ZrMoCo6 (Pmm2); LAK; magnetic moment per atom 0.9 Bohr magnetons per atom
L12 Ni3Mn, (111) plane strained biaxially by +0.5%; DFT-PBEsol; magnetic moment per atom 1.1 Bohr magnetons per atom; vs measured: unstrained Ni3Mn (Cu3Au type, Pm-3m): saturation moment per atom 1.1 μB (0 K, ordered state)
FeNbTe2Se2 (P-6m2); DFT-r2SCAN; magnetic moment per atom 0.6 Bohr magnetons per atom
Ta4Co6RuCu (Cm); DFT-r2SCAN; magnetic moment per atom 0.7 Bohr magnetons per atom
MoCrBi4 (C2); DFT (LDA) (remark: doubtful: the run may have ended in a false, metastable or unconverged electronic or spin state); magnetic moment per atom 0.0 Bohr magnetons per atom
cubic NdAlO3, cell parameters taken from GdAlO3; DFT-PBE; magnetic moment per atom 0.6 Bohr magnetons per atom
calcite-type NiCO3, (0001) plane strained biaxially by -0.5%; DFT-PBEsol; magnetic moment per atom 0.0 Bohr magnetons per atom
NaCrO2 (C2/m); rev-vdW-DF2; magnetic moment per atom 0.0 Bohr magnetons per atom
RuFe2Pt (P4/mmm), on the lattice of RuFe2Ni; DFT-PBEsol; magnetic moment per atom 1.4 Bohr magnetons per atom
Ba3ZrRuSnO9 (Amm2); DFT-PBE; magnetic moment per atom 0.1 Bohr magnetons per atom
ZrVN2 (P4/mmm); DFT-r2SCAN; magnetic moment per atom 0.5 Bohr magnetons per atom
CrMnSb2 (P-3m1); r²SCAN+rVV10; magnetic moment per atom 1.7 Bohr magnetons per atom
SrFe2HfO6 (P4/mmm); DFT-PBE; magnetic moment per atom 0.4 Bohr magnetons per atom
Co3Ni2Cu (P-3m1); PW91; magnetic moment per atom 1.0 Bohr magnetons per atom
SrMgCr4O8 (Imm2); DFT-r2SCAN; magnetic moment per atom 0.9 Bohr magnetons per atom
MnCo6Pt (P4/mmm), (100) plane strained biaxially by +0.75%; DFT-r2SCAN; magnetic moment per atom 1.9 Bohr magnetons per atom
LaBiFe2O6 (R3), AFM, alternating (0001) planes; DFT-r2SCAN; magnetic moment per atom 0.0 Bohr magnetons per atom
Fe4C (Pm-3m), cell parameters taken from Fe4N; DFT-r2SCAN; magnetic moment per atom 2.1 Bohr magnetons per atom
Pb2FeBiO6 (Fm-3m), at 5 GPa; DFT-r2SCAN (remark: not the ground state); magnetic moment per atom 0.3 Bohr magnetons per atom
LaFeO3 (R-3c); DFT-PBEsol; magnetic moment per atom 0.6 Bohr magnetons per atom; vs measured: LaFeO3 (orthorhombic perovskite, Pnma): saturation moment per atom 0.0088 μB (single crystal, in a saturating field, weak ferromagnetic moment of canted antiferromagnet, bulk)
NaCrP2S7 (C2), +2.4% (001) biaxial strain, out-of-plane dimension fixed; DFT-PBE; magnetic moment per atom 0.3 Bohr magnetons per atom
FePtMn2 (F-43m); AM05; magnetic moment per atom 1.9 Bohr magnetons per atom
CuGaS2 (P-6m2); PBE+D3(BJ); magnetic moment per atom 0.1 Bohr magnetons per atom
RhNi (R-3m); revTPSS; magnetic moment per atom 0.6 Bohr magnetons per atom